Calculated properties

| Formula | Symmetry | Method | Result |
|---|---|---|---|
| FrGdZnPo$_3$ | Cmcm, No. 63 | r2SCAN+rVV10 | volume 39 Å³/atom |
| NiAlSi | R$\bar{3}$m, No. 166 | DFT (r2SCAN) | mean Bader charge (Ni) -2.01 e; mean Bader charge (Al) 1.98 e; mean Bader charge (Si) 0.03 e |
| La$_5$Co$_2$B$_6$ | R$\bar{3}$m, No. 166 | DFT (r2SCAN) | mean interband ε2 from 800 to 2500 nm 24 |
| Na$_4$CrO$_4$ | P$\bar{1}$, No. 2 | r2SCAN+U | electron mass (at 23° from [11−1]) 1.0 m_e; electron mass (at 12° from [1−10]) 1.2 m_e; electron mass (at 18° from c) 4.8 m_e |
| Mg$_5$Zn$_{12}$Al$_2$ | C2/m, No. 12 | DFT (r2SCAN) | electrons per atom (filled shells, Zn 3d) 10; band centre from the Fermi level (filled shells, Zn 3d) -7.85 eV; electrons per atom (filled shells, Al 3p) 3.2; band centre from the Fermi level (filled shells, Al 3p) -3.78 eV |
| Li$_2$ThS$_3$ | C2/m, No. 12 | r2SCAN shifted to the HSE06 gap | refractive index at 589 nm (perpendicular to the ab plane) 2.38; refractive index at 589 nm (along b) 2.47; refractive index at 589 nm (along a) 2.47 |
| Ti$_2$MnRh$_9$ | P4/mmm, No. 123 | DFT (r2SCAN) | electrons per atom (filled shells, Ti 3d) 2.7; band centre from the Fermi level (filled shells, Ti 3d) -2.46 eV; electrons per atom (filled shells, Mn 3d) 5.5; band centre from the Fermi level (filled shells, Mn 3d) -2.84 eV; electrons per atom (filled shells, Rh 4d) 8.2; band centre from the Fermi level (filled shells, Rh 4d) -2.85 eV |
| VP$_2$O$_7$ | P$\bar{1}$, No. 2 | r2SCAN+U | mean electron effective mass 18.00 m_e |
| MgRh$_6$Si$_4$ | P$\bar{6}$m2, No. 187 | DFT (r2SCAN) | nearest neighbours (Rh–Si) 2.37 Å; nearest neighbours (Mg–Rh) 2.96 Å |
| Sr$_3$Ag$_8$In$_3$ | C2/m, No. 12 | DFT (r2SCAN) | electrons per atom (filled shells, Ag 4d) 9.9; band centre from the Fermi level (filled shells, Ag 4d) -4.95 eV; electrons per atom (filled shells, In 5s) 1.5; band centre from the Fermi level (filled shells, In 5s) -5.55 eV; electrons per atom (filled shells, In 5p) 2.7; band centre from the Fermi level (filled shells, In 5p) -2.20 eV |
| LiSc$_2$RuO$_6$ | P2$_1$/c, No. 14 | DFT (r2SCAN) | distance to the next valence band of its spin 0.04 eV |
| Rh$_6$ZnIn$_5$ | Cmmm, No. 65 | DFT (r2SCAN) | interband ε2 (0.5 eV) 14; interband ε2 (0.75 eV) 22; interband ε2 (1 eV) 23; interband ε2 (1.25 eV) 21; interband ε2 (1.5 eV) 19; interband ε2 (2 eV) 18 |
| Hf$_2$NiIr$_3$Si$_4$ | P$\bar{4}$m2, No. 115 | DFT (r2SCAN) | formation energy -0.9 eV/atom |
| Ba$_4$Sr$_3$ | P6/mmm, No. 191 | DFT (r2SCAN) | nearest neighbours (Ba–Ba) 3.94 Å; nearest neighbours (Sr–Sr) 4.06 Å; nearest neighbours (Ba–Sr) 4.55 Å |
| NiRuSb6 | C2/m | DFT (r2SCAN) | electrons per atom (filled shells, Ni 3d) 8.9; band centre from the Fermi level (filled shells, Ni 3d) -2.46 eV; electrons per atom (filled shells, Ru 4d) 7.6; band centre from the Fermi level (filled shells, Ru 4d) -2.15 eV; electrons per atom (filled shells, Sb 5s) 1.7; band centre from the Fermi level (filled shells, Sb 5s) -9.28 eV |
| Zn$_3$AsI$_2$Cl | Pm, No. 6 | r2SCAN+rVV10 | field gradient Vzz (As) -3.67 ×10²¹ V/m²; field gradient's asymmetry (As) 0.95; quadrupole coupling size (As) 27.6 MHz; highest NQR line (As) 15.8 MHz; field gradient Vzz (Cl) -10.6 ×10²¹ V/m²; field gradient's asymmetry (Cl) 0.11 |